First-principles data

With hybrid DFT (HSE06), we obtain for an In vacancy close to the interface between HfO$_{2}$ and the In-terminated InAs(001) surface (3.5 Å into the InAs from interface 2, the lower cation-terminated (001) face of InAs against HfO2, at a site bonded to 4 As) (remark: one site in one model; this method missed its lab check) a Fermi contact coupling of 75As at the atom carrying the most spin, charge state -2 of 22.0 MHz.